DFT results

According to DFT-r2SCAN, Sr2Ni (C2/m) (remark: the magnetic order is undecided) has a maximum on-site magnetic moment of 0.36 Bohr magnetons, a magnetization of 0.03 T, a spin polarization ratio at the Fermi energy (absolute value) of 0.00 % and a lowest energy among non-FM spin configurations, referenced to FM of 1 meV per magnetic atom.

At the DFT-r2SCAN level, DyMnOs (Cmcm) (remark: 4f moments left out) shows a maximum on-site magnetic moment of 3.42 Bohr magnetons, a magnetization of 0.00 T, a spin polarization ratio at the Fermi energy (absolute value) of 0.00 % and a lowest energy among non-FM spin configurations, referenced to FM of -121 meV per magnetic atom.

According to r2SCAN+U, orthorhombic perovskite calcium manganate has a maximum on-site magnetic moment of 2.53 Bohr magnetons, a magnetization of 0.00 T and a lowest energy among non-FM spin configurations, referenced to FM of -19.9 meV per magnetic atom. Measurements on it find an ordered moment of 2.6 μB (perovskite, for Mn, neutron diffraction).

According to DFT-r2SCAN, Ga7Re(BF4)8 (P1) (remark: the magnetic order is undecided) has a maximum on-site magnetic moment of 3.77 Bohr magnetons, a magnetization of 0.10 T and a lowest energy among non-FM spin configurations, referenced to FM of 0.0 meV per magnetic atom.

According to DFT-r2SCAN, SrMnSbF (P4/nmm) has a maximum on-site magnetic moment of 4.12 Bohr magnetons, a magnetization of 0.00 T and a lowest energy among non-FM spin configurations, referenced to FM of -347 meV per magnetic atom.

At the DFT-r2SCAN level, Y2Co3Ge5 (Ibam) shows a maximum on-site magnetic moment of 0.93 Bohr magnetons, a magnetization of 0.06 T, a spin polarization ratio at the Fermi energy (absolute value) of 9 % and a lowest energy among non-FM spin configurations, referenced to FM of 6 meV per magnetic atom.

At the DFT-r2SCAN level, Ca6MoO8 (Fm-3m) (remark: the magnetic order is undecided) shows a maximum on-site magnetic moment of 1.06 Bohr magnetons and a magnetization of 0.00 T.

According to DFT-HSE06, Cu3Ni4SnV16O48 (C2) (remark: the magnetic order is undecided) has a maximum on-site magnetic moment of 1.72 Bohr magnetons, a magnetization of 0.11 T and a lowest energy among non-FM spin configurations, referenced to FM of 0.0 meV per magnetic atom.